We ran transition-state theory on optB88-vdW//r2SCAN+rVV10 on the reaction [C6H4FN]H* + Ru(EtCp)2 → [C6H4FN]Ru(EtCp)* + EtCpH (Ru(EtCp)2 = bis(ethylcyclopentadienyl)ruthenium) at a full inhibitor layer of FC6H4NH2 (bound by FC6H4NH2 → C6H5NF* + ½ H2; 2.5 per nm²), less one molecule per cell, on Ru(0001) (clean surface) (in-plane cell area 1.57 nm², pressure of the gas 10 Pa) (remark: not checked against measurements; with estimated vibrations) and found that its log10 of net reaction events per site per second at 150 °C, disregarding competing reactions is -16.4, its log10 of net reaction events per site per second at 250 °C, disregarding competing reactions is -13.6 and its log10 of net reaction events per site per second at 350 °C, disregarding competing reactions is -11.6. When the reaction O-H* + Hf(NO3)4 → O-Hf(NO3)3* + HNO3 at a full inhibitor layer of bis(dimethylamino)dimethylsilane (bound by SiMe2(NMe2)2 + H* → SiC4H12N* + C2H7N; 1.7 per nm²) on amorphous HfO2 with 6.7 OH per nm² (1.19 nm² cell, gas at 10 Pa) is calculated with transition-state theory on rev-vdW-DF2//r2SCAN+rVV10 (remark: not checked against measurements; an unconfirmed saddle; one patch of a glass that a learned potential made; with estimated vibrations), the log10 of net reaction events per site per second at 150 °C, disregarding competing reactions is 1.9, the log10 of net reaction events per site per second at 250 °C, disregarding competing reactions is 0.8 and the log10 of net reaction events per site per second at 350 °C, disregarding competing reactions is 0.1. When MoCl5 adsorbed on TiN(111) surface with 1 ML of F at the lattice positions of the next N layer (supercell area of 0.93 nm²) is calculated with r2SCAN+rVV10, the minimum Cl(molecule)–F(surface) distance is 3.06 Å and the q_Bader of the adsorbed molecule is -0.39 e. When the reaction [C4H9S]* + SiH3(NSi2H6) → NSi2H6* + [C4H9S]SiH3 at a full inhibitor layer of butanethiol (bound by BuSH → C4H9S* + ½ H2; 6.1 per nm²) on bare Cu(111) (1.48 nm² cell, gas at 10 Pa) is calculated with transition-state theory on r2SCAN+rVV10 (remark: not checked against measurements; a surface atom is drawn up, over an unknown barrier; from a constrained structure, not a true saddle; the final products' energy is unknown; with estimated vibrations), the log10 of net reaction events per site per second at 150 °C, disregarding competing reactions is -56.7, the log10 of net reaction events per site per second at 250 °C, disregarding competing reactions is -46.2 and the log10 of net reaction events per site per second at 350 °C, disregarding competing reactions is -39.1. When (2,4-dimethylpentadienyl)(ethylcyclopentadienyl)ruthenium adsorbed on Co(0001) (clean surface) (supercell area of 0.84 nm²) is calculated with rev-vdW-DF2//r2SCAN+rVV10 (remark: this method missed its lab check on desorption; a lower, reacted state exists), the molecular ΔE_ads (negative for binding) is -1.00 eV. We ran r2SCAN+rVV10 on the reaction WOCl4 → WOCl3* + Cl* at a full inhibitor layer of aniline (bound by aniline → C6H6N* + ½ H2; 2.7 per nm²), less one molecule per cell, on W(110) (clean surface) (supercell area of 1.48 nm²) (remark: an unconfirmed saddle) and found that its shorter forming-or-breaking W-Cl distance at the TS is 2.55 Å and its max of the two reacting W-Cl distances at the TS is 2.72 Å. We ran rev-vdW-DF2//r2SCAN+rVV10 on the reaction Ru(PhEt)(Et-chd·H)* + H2 → Ru(Et-chd·H)(H2)* + PhEt (with further changes of bonds) on β-Si3N4(0001) with 6.0 OH and 6.0 NH per nm², carrying the product of O-H* + Ru(PhEt)(Et-chd) → O-Ru(PhEt)(Et-chd·H)* (supercell area of 1.50 nm²) (remark: not checked against measurements; a lower path may exist; from a constrained structure, not a true saddle; the ligand could probably leave far faster unaided; the slab has a lower form) and found that its activation energy from the adsorbed state is 1.05 eV and its apparent activation energy relative to the separated reactants is 0.96 eV. When the reaction Mo(CO)6 → Mo(CO)5* + CO on SiO2(101) (α-cristobalite, OCH3 coverage 4.9 nm⁻²) (in-plane cell area 1.63 nm², pressure of the gas 10 Pa) is calculated with transition-state theory on HSE06-D3(BJ)//r2SCAN+rVV10 (remark: r2SCAN+rVV10 missed its lab check on sticking probabilities; a lower, reacted state exists), the Arrhenius E_a of the reaction from the adsorbed state at 250 °C is 1.42 eV, the log10(k/s⁻¹) from the adsorbed state at 250 °C is -0.9, the log10 of the reverse rate constant in s⁻¹ at 250 °C is 9.3 and the base-10 logarithm of the reactive sticking coefficient, 250 °C is -13.7. We ran r2SCAN+rVV10 on the reaction O-H* + MoO2Cl2 → O-MoOCl2(OH)* on OH-terminated hexagonal La2O3(0001) at a coverage of 10.0 OH nm⁻² (supercell area of 1.20 nm²) (remark: other bonds change too; the saddle may be that of another motion; the slab has a lower form; the surface has many forms, and lower ones may exist) and found that its H–O separation at the saddle point for the bond that forms is 0.97 Å, its Mo–O separation at the saddle point for the bond that forms is 1.80 Å, its d_TS(O–H) of the bond cleaved in the reaction is 2.61 Å and its lower bound on ν_imag of the transition state is 67 cm⁻¹. We ran r2SCAN+rVV10 on the reaction O-H* + Ru(cymene)(chd) → O-Ru(chd)(cymene·H)* (Ru(cymene)(chd) = (1,3-cyclohexadiene)(p-cymene)ruthenium) on amorphous MoO3 surface bearing 4.1 OH groups per square nanometer, a model of the native oxide on Mo metal (supercell area of 1.46 nm²) (remark: not checked against measurements; a structure isn't fully relaxed; one patch of a glass that a learned potential made) and found that its ΔE, separated reactants → adsorbed products, annealed surface is -0.96 eV. When the reaction Mo(MeCp)(CO)2(NO) → O* + C8H7MoNO2* (Mo(MeCp)(CO)2(NO) = dicarbonyl(methylcyclopentadienyl)(nitrosyl)molybdenum) at a full inhibitor layer of aniline (bound by aniline → C6H6N* + ½ H2; 2.6 per nm²) on bare Mo(110) (1.54 nm² cell, gas at 10 Pa) is calculated with transition-state theory on optB88-vdW//r2SCAN+rVV10 (remark: not checked against measurements; other bonds change too; the inhibitors move aside, over an unknown barrier; with estimated vibrations), the Arrhenius E_a of the reaction from the adsorbed state at 250 °C is 0.53 eV, the log10(k/s⁻¹) from the adsorbed state at 250 °C is 4.6 and the log10 of the gross forward rate per site in s⁻¹ at 250 °C, not corrected for the reverse reaction is -2.1. When the reaction HfCp(OMe)3 → C8H13HfO3* + H* (by C-H scission, on the surface's metal atoms; HfCp(OMe)3 = (cyclopentadienyl)trimethoxohafnium) on distorted bare cubic TaN(100) surface (in-plane cell area 1.54 nm², pressure of the gas 10 Pa) is calculated with transition-state theory on optB88-vdW//r2SCAN+rVV10 (remark: r2SCAN+rVV10 missed its lab check on sticking probabilities; a structure isn't fully relaxed; its electronic state is in doubt; the ideal slab's distortion is peculiar to this cell; with estimated vibrations), the Arrhenius E_a of the reaction from the adsorbed state at 250 °C is 1.30 eV, the log10(k/s⁻¹) from the adsorbed state at 250 °C is 0.3, the log10 of the reverse rate constant in s⁻¹ at 250 °C is -1.3 and the base-10 logarithm of the reactive sticking coefficient, 250 °C is 0.0. When the reaction HfCl4 → HfCl3* + Cl* at a full inhibitor layer of pyridine (bound by pyridine → C5H4N* + ½ H2; 4.2 per nm²), less one molecule per cell, on bare Pt(111) (1.67 nm² cell) is calculated with r2SCAN+rVV10 (remark: not checked against measurements; the inhibitors move aside, over an unknown barrier; the top may be a constrained point on the way into the layer), the apparent activation energy relative to the separated reactants is -0.60 eV and the transition-state energy difference between the inhibited and uninhibited surfaces (inhibited − uninhibited, each at its best site) is 1.09 eV.